## CaCdGe [P4/nmm, No. 129]
r²SCAN+D3(BJ)-ATM results
D(E) averaged from about 0.4 eV below to about 0.4 eV above EF: 0.180 states/eV per atom

## CdS6Zn5 [P-4m2, No. 115]
Stillinger-Weber (force field) results
cell volume per atom: 20.6 A^3/atom

## Al3Ti4 [P6/mmm, No. 191], shear strain of +1.5% between the [1-100] and [0001] directions
MS0 results
D(E) averaged from about 0.2 eV below to about 0.2 eV above EF: 0.516 states/eV per atom
elastic strain energy: 1.055 meV/atom
τ: 1.339 GPa

## AlCaPdSi2 [I-4m2, No. 119]
DFT-PBEsol results
cell volume per atom: 17.2 A^3/atom